- SiSSe (P3m1), two-dimensional structure, 5 layers: r2SCAN+D3(BJ) ⟨dNN⟩ 2.368 angstrom, geometric thickness (center to center of the outermost atoms) 26.77 angstrom, mean interlayer distance 6.009 angstrom
- bcc elemental tantalum, (1 1 0) surface, 7.0 Å film: DFT (PBEsol) ⟨dNN⟩ 2.784 angstrom, vertical distance between the film's topmost and bottommost nuclei 4.497 angstrom, minimum nearest-neighbour distance 2.784 angstrom
- 2H-LiNbS2 (P63/mmc), (11-20) surface, 6.7 Å film: DFT (PBEsol) ⟨dNN⟩ 2.414 angstrom, vertical distance between the film's topmost and bottommost nuclei 5.220 angstrom, minimum nearest-neighbour distance 2.366 angstrom
- orthorhombic lithium magnesium nitride, (0 0 1) surface, 7.5 Å film: DFT (PBEsol) ⟨dNN⟩ 1.977 angstrom, vertical distance between the film's topmost and bottommost nuclei 6.763 angstrom, minimum nearest-neighbour distance 1.828 angstrom
- ordered In₀.₅Al₀.₅P₀.₅As₀.₅ (R3m), (112̄0) surface, 6.2 Å film: DFT (PBE) ⟨dNN⟩ 2.452 angstrom, vertical distance between the film's topmost and bottommost nuclei 4.885 angstrom, minimum nearest-neighbour distance 2.361 angstrom
- TaNbW2Mo2 (Amm2), (010) surface, 6.8 Å film: DFT (PBEsol) ⟨dNN⟩ 2.707 angstrom, vertical distance between the film's topmost and bottommost nuclei 4.645 angstrom, minimum nearest-neighbour distance 2.672 angstrom
- HfPtGe₂ (Pmn2₁), (1 0 0) surface, 3.9 Å film: DFT (PBE) ⟨dNN⟩ 2.583 angstrom, vertical distance between the film's topmost and bottommost nuclei 2.877 angstrom, minimum nearest-neighbour distance 2.554 angstrom
- ordered Hf₀.₅Ti₀.₅MoSi₂ (C2/m), (1 0 0) surface, 6.3 Å film: r2SCAN meta-GGA ⟨dNN⟩ 2.442 angstrom, vertical distance between the film's topmost and bottommost nuclei 4.763 angstrom, minimum nearest-neighbour distance 2.341 angstrom
- SrCd₂Sb₂ (P3̄m1), (112̄0) surface, 9.6 Å film: DFT (PBE) ⟨dNN⟩ 2.974 angstrom, vertical distance between the film's topmost and bottommost nuclei 7.653 angstrom, minimum nearest-neighbour distance 2.868 angstrom
- rock-salt yttrium monoantimonide, (1 1 0) surface, 10.8 Å film: DFT (PBEsol) ⟨dNN⟩ 3.013 angstrom, vertical distance between the film's topmost and bottommost nuclei 9.037 angstrom, minimum nearest-neighbour distance 2.939 angstrom
- sodium cuprate(III) (NaCuO₂) (C2/m), (0 1 0) surface, 4.2 Å film: DFT (PBE) ⟨dNN⟩ 1.930 angstrom, vertical distance between the film's topmost and bottommost nuclei 2.919 angstrom, minimum nearest-neighbour distance 1.782 angstrom
- In2S3 (R-3c), (0001) surface, 11.9 Å film: DFT (PBE) ⟨dNN⟩ 2.584 angstrom, vertical distance between the film's topmost and bottommost nuclei 9.131 angstrom, minimum nearest-neighbour distance 2.510 angstrom
- MgZn2SeTe2 (Imm2), (100) surface, 4.3 Å film: DFT (PBEsol) ⟨dNN⟩ 2.492 angstrom, vertical distance between the film's topmost and bottommost nuclei 2.602 angstrom, minimum nearest-neighbour distance 2.356 angstrom
- HfTa2C3 (Immm), (010) surface, 6.7 Å film: r2SCAN meta-GGA ⟨dNN⟩ 2.187 angstrom, vertical distance between the film's topmost and bottommost nuclei 4.620 angstrom, minimum nearest-neighbour distance 2.089 angstrom
- Si₂CGe (P3m1), (112̄0) surface, 3.4 Å film: DFT (PBEsol) ⟨dNN⟩ 1.927 angstrom, vertical distance between the film's topmost and bottommost nuclei 2.884 angstrom, minimum nearest-neighbour distance 1.772 angstrom
- BaCuP (P6₃/mmc), (112̄0) surface, 6.1 Å film: DFT-LDA ⟨dNN⟩ 2.529 angstrom, vertical distance between the film's topmost and bottommost nuclei 4.408 angstrom, minimum nearest-neighbour distance 2.224 angstrom
- chromium diantimonide (CrSb₂) (Pnnm), (0 1 0) surface, 13.5 Å film: DFT (PBEsol) ⟨dNN⟩ 2.676 angstrom, vertical distance between the film's topmost and bottommost nuclei 12.58 angstrom, minimum nearest-neighbour distance 2.642 angstrom
- rutile titanium(IV) oxide (P4₂/mnm), (0 0 1) surface, 8.9 Å film: DFT (PBE) ⟨dNN⟩ 1.805 angstrom, vertical distance between the film's topmost and bottommost nuclei 7.683 angstrom, minimum nearest-neighbour distance 1.777 angstrom
- TiSnS4 (Imma), (110) surface, 10.2 Å film: DFT (PBE) ⟨dNN⟩ 2.396 angstrom, vertical distance between the film's topmost and bottommost nuclei 8.449 angstrom, minimum nearest-neighbour distance 2.293 angstrom
- BeTiB (P6̄m2), (112̄0) surface, 4.9 Å film: DFT (PBE) ⟨dNN⟩ 1.992 angstrom, vertical distance between the film's topmost and bottommost nuclei 3.364 angstrom, minimum nearest-neighbour distance 1.794 angstrom
- LiI, (110) film, about 11 Å thick, with Br for the outermost I: DFT (PBE) ⟨dNN⟩ 2.747 angstrom, geometric thickness (center to center of the outermost atoms) 8.204 angstrom, nearest-neighbour distance from a substitution site to the rest of the slab 2.650 angstrom
- hcp lutecium, (112̄0) surface, 5.2 Å film: r2SCAN meta-GGA ⟨dNN⟩ 3.277 angstrom, vertical distance between the film's topmost and bottommost nuclei 3.347 angstrom, minimum nearest-neighbour distance 3.277 angstrom
- InGa₂As₃ (Cmc2₁), (0 1 0) surface, 3.5 Å film: r2SCAN meta-GGA ⟨dNN⟩ 2.437 angstrom, vertical distance between the film's topmost and bottommost nuclei 1.838 angstrom, minimum nearest-neighbour distance 2.404 angstrom
- In3Al2As4Sb (Cm), (010) surface, 6.4 Å film: DFT (PBEsol) ⟨dNN⟩ 2.545 angstrom, vertical distance between the film's topmost and bottommost nuclei 4.872 angstrom, minimum nearest-neighbour distance 2.432 angstrom